DFT results

* Th2H2TeS2 in R-3m: r2SCAN + spin-orbit coupling spin-splitting energy ΔE (VB) 0.00 meV, VB spin-splitting coefficient α 0.00 eV Å, SOC-induced conduction-band spin splitting 0.00 meV, conduction band spin splitting parameter αc 0.00 eV Å
* tetragonal SrCaPd5As2 in P4/mmm: r2SCAN meta-GGA bare conduction-electron plasma energy Ep 4.32 eV, lowest unscreened intraband plasma energy over electric-field directions 4.17 eV, energy of the lowest plasmon mode 11.86 eV, localized surface plasmon resonance quality factor −ε1/ε2 at 633 nm 0.08, fraction of incident sunlight absorbed by an opaque specimen 41 %, visible transmittance T_vis at a film thickness of 10 nm 34 %
* rhombohedral CoZr3S6 in R-3: r2SCAN meta-GGA average QTAIM charge of Co 0.75 e, average QTAIM charge of Zr 2.06 e, average QTAIM charge of S -1.15 e
* La7AsN5 in Cmcm: r2SCAN meta-GGA Vzz at the As nucleus -5.91 ×10²¹ V/m², asymmetry parameter of the electric field gradient at As 0.25, magnitude of the As quadrupole coupling constant 44.4 MHz, highest nuclear quadrupole resonance frequency of arsenic 22.5 MHz
* CsRbGa2Cl8 in R-3: r2SCAN+rVV10 Vzz at the Cs nucleus -5.52 ×10²¹ V/m², asymmetry parameter of the electric field gradient at Cs 0.00, magnitude of the Cs quadrupole coupling constant 0.457 MHz, highest nuclear quadrupole resonance frequency of cesium 0.098 MHz, Vzz at the Rb nucleus 0.53 ×10²¹ V/m², asymmetry parameter of the electric field gradient at Rb 0.00
* trigonal Rb3Cu2HgF9 in P-3m1: r2SCAN meta-GGA saturation magnetization 0.10 T, electron spin polarisation at εF -100 %
* monoclinic K2La2PaSe6 in C2/m: r2SCAN+rVV10 shifted to the HSE06 gap refractive index n (λ → ∞) 2.17, high-frequency relative permittivity 4.70, RI at 589 nm 2.34, birefringence Δn at long wavelengths 0.182, optical birefringence at 589 nm 0.314, photon energy at which the direct absorption coefficient reaches 1 μm⁻¹ 2.19 eV
* trigonal HfPd3Zn2 in P-3m1: r2SCAN meta-GGA ρλ along the worst axis 18.2 ×10⁻¹⁶ Ω m²